Computed values

LiCuPbN2 (P-4m2) was studied in GGA-PBE (remark: doubtful), where its mean density of states in a window of roughly ±0.2 eV centred on E_F equals 0.165 states/eV per atom.
AlGaAsP (Pmm2) (-1.2% equibiaxial strain in (010)) was studied in PBE+D3(BJ), where its calculated E_g^dir equals 1.341 eV.
Within GGA-PBE, CaAl2HfO6 (P4/mmm) is found to have a calculated E_g^dir of 2.963 eV.
Within DFT-LDA, Hg2SSe (Amm2) is found to have a min. optical phonon freq. at Γ (imag. as negative) of 10.85 cm-1.
Within GGA-PBEsol, HfZrGe2O8 (I-4) (remark: doubtful) is found to have a direction-averaged hole mass m_h (harmonic mean) of 1.388 m_e.
Within GGA-PBE, NiAs-type FeS (P63/mmc) (on the lattice of FeSe) is found to have a mean density of states in a window of roughly ±0.2 eV centred on E_F of 1.291 states/eV per atom, an average band velocity magnitude at E_F of 2.326 10⁵ m/s, a spin polarisation of the electronic states near the Fermi level of -43.32 % and a largest local spin magnetic moment μ_spin of 2.822 Bohr magnetons. In the lab, unstrained FeS (NiAs type, P63/mmc) shows an ordered moment of 4 μB (for Fe).
Within rev-vdW-DF2, GeSb2S2Te2 (R3m) (+3% biaxial strain in the (0001) plane) is found to have a unit-cell parameter a of 4.196 Å, a unit cell dimension c of 38.14 Å, a density ρ of 5.443 g cm⁻³, an avg. NN distance r_NN of 2.862 Å, a minimum distance from Te to its nearest neighbors of 2.982 Å and a longest Te–neighbour distance in the first coordination sphere of 3.298 Å.
wurtzite InN (P63mc) (+3% biaxial strain in the (0001) plane) was studied in GGA-PBEsol, where its strain component in the direction normal to (0001) equals -2.507 %.
Within GGA-PBE, LiMg6InO8 (P4/mmm) (-0.75% equibiaxial strain in (110)) is found to have a strain energy E_s of 1.294 meV/atom and an average in-plane stress (tensile positive) of -2.459 GPa.
scotlandite (PbSO3) (+1.5% equibiaxial strain in (010)) was studied in GGA-PBEsol, where its longest O–neighbour distance in the first coordination sphere equals 1.548 Å and its strain component in the direction normal to (010) equals -1.052 %.
Ru6GeSi (R-3m) was studied in PET-OMat-S (machine-learned potential), where its V/N equals 14 Å3/atom.
TaNb3 (Fm-3m) was studied in MACE-MPA-0 (machine-learned potential), where its ΔH_f equals 0.0 eV/atom.
Within rVV10, BiSbSe3 (C2/m) is found to have a V/N of 29 Å3/atom.
wurtzite AlN (P63mc) (+0.8% biaxial strain in the (11-20) plane) was studied in PBE0@PBE, where its calculated E_g^dir equals 6.095 eV. In the lab, unstrained AlN (adamantine, P63mc) shows a band gap of 6.2 eV (300 K).
ScGa3O6 (R3) was studied in GGA-PBE (remark: without LO-TO splitting), where its top zone-centre optical mode equals 638 cm-1.
Within GGA-PBE, ZrVN2 (P4/mmm) (remark: not the ground state) is found to have a mean density of states in a window of roughly ±0.2 eV centred on E_F of 0.728 states/eV per atom, an average band velocity magnitude at E_F of 3.550 10⁵ m/s, a spin polarisation of the electronic states near the Fermi level of 49.34 %, a modulus of rigidity (Hill average) of 140.2 GPa, an isotropic Young's modulus in the Voigt–Reuss–Hill (VRH) scheme of 350.0 GPa and a C11 of 418.4 GPa.
Within LDA (VWN), GeBi3SbTe7 (P3m1) (-3% biaxial strain in the (0001) plane) is found to have a calculated E_g^dir of 0.440 eV.
Within GGA-PBEsol, In2Ga2NAs3 (Pm) (+0.5% equibiaxial strain in (100)) is found to have a longest In–neighbour distance in the first coordination sphere of 2.217 Å and a strain component in the direction normal to (100) of -0.274 %.
Within PBE+D3(BJ), In3GaSe6 (R3) (remark: doubtful) is found to have a mean density of states in a window of roughly ±0.2 eV centred on E_F of 0.025 states/eV per atom.
GeSc2Se2Te2 (I-4m2) (-1% equibiaxial strain in (001)) was studied in r2SCAN meta-GGA, where its m_e* equals 0.48 m_e.
MnFeNi2 (Imm2) (+0.5% biaxial strain in the (001) plane) was studied in MEAM (force field), where its strain energy E_s equals 0.367 meV/atom and its average in-plane stress (tensile positive) equals 1.019 GPa.
NiZnSn2 (P-3m1) (-1.5% biaxial strain in the (11-20) plane) was studied in GGA-PBEsol, where its V/N equals 18 Å3/atom.
HfZrO4 (Pc) was studied in r2SCAN meta-GGA, where its calculated band-gap energy equals 4.4 eV.
Sr2ZrNbO6 (P4/mmm) was studied in MACE-MPA-0 (machine-learned potential), where its modulus of rigidity (Hill average) equals 77.59 GPa, its isotropic Young's modulus in the Voigt–Reuss–Hill (VRH) scheme equals 200.2 GPa, its C11 equals 316.4 GPa, its C12 equals 81.02 GPa, its C13 equals 81.97 GPa and its C33 equals 306.5 GPa.
Within GGA-PBE, Ta2Nb2AsP3 (C2) (uniaxial strain ∥ [100]: -2%) (remark: doubtful) is found to have a mean density of states in a window of roughly ±0.2 eV centred on E_F of 0.109 states/eV per atom.
Co4NiSi10 (C2/m) (uniaxial strain ∥ [001]: +1.6%) was studied in GGA-PBE, where its mean density of states in a window of roughly ±0.4 eV centred on E_F equals 0.292 states/eV per atom, its strain energy E_s equals 1.365 meV/atom and its uniaxial stress (tension positive) equals 2.113 GPa.
SrMgHfPbO6 (Pmm2) (at the lattice parameters of SrMgHfTiO6) was studied in GGA-PBEsol, where its avg. NN distance r_NN equals 2.040 Å and its average of the 5 shortest interatomic distances from the Pb site equals 2.042 Å.
Within PET-MAD-S 1.6+D3(BJ) (machine-learned potential), Cs2Au2I3Cl3 (Fmm2) is found to have a ΔH_f of -1.2 eV/atom.
Within PBE+D3(BJ), NaGa4 (I4/mmm) ((001) in-plane biaxial strain of -3.6%, no out-of-plane cell relaxation) is found to have a mean density of states in a window of roughly ±0.2 eV centred on E_F of 0.183 states/eV per atom, a strain energy E_s of 20.44 meV/atom and an average in-plane stress (tensile positive) of -4.851 GPa.
TaMoCo3Ni3 (Pm) (-1.5% equibiaxial strain in (001)) was studied in GGA-PBEsol, where its mean density of states in a window of roughly ±0.2 eV centred on E_F equals 0.627 states/eV per atom, its strain energy E_s equals 8.688 meV/atom and its average in-plane stress (tensile positive) equals -8.380 GPa.
Within PET-OMat-S (machine-learned potential), PdAg3 (Pnnm) is found to have a ΔH_f of -0.1 eV/atom.
Within r²SCAN0, ScAlN2 (Pna2_1) is found to have a calculated band-gap energy of 5.4 eV.